DFT results

- Ni₂Si (dinickel silicide) in Pnma, orthorhombic: r²SCAN bulk N(EF) 0.499 states/(eV atom)
- MoP in P-6m2: PBEsol + non-self-consistent spin-orbit coupling on rescaled r²SCAN geometries bulk N(EF) 0.385 states/(eV atom)
- Mo (molybdenum) in Im3̄m, cubic: PBEsol + non-self-consistent spin-orbit coupling on rescaled r²SCAN geometries bulk N(EF) 0.583 states/(eV atom)
- Ru₂Si in Pnma, orthorhombic: PBEsol + non-self-consistent spin-orbit coupling on rescaled r²SCAN geometries bulk N(EF) 0.729 states/(eV atom)